- the reaction Ni(CH3CH(CH2)CH3)Cl* + H* → NiCl* + CH3CH(CH3)CH3* on Al/Ni-terminated NiAl(110): rev-vdW-DF2 TS Ni···C distance (bond cleavage) 2.04 Å, r(C···H) of the newly forming bond in the transition structure 1.60 Å, rigid-slab imaginary frequency at the first-order saddle point, given as a positive number 467 cm-1, q_Bader(ads) at the TS -0.77 e, ZPVE correction to the forward barrier height 0.03 eV
- the reaction Ni(CH2CHCH2)(CH2CCH2)* → Ni(CH2CHCH2)* + CH2CCH2* on Si-terminated NiSi2(111): rev-vdW-DF2 TS Ni···C distance (bond cleavage) 2.09 Å, rigid-slab imaginary frequency at the first-order saddle point, given as a positive number 24 cm-1, q_Bader(ads) at the TS -1.45 e, ZPVE correction to the forward barrier height -0.04 eV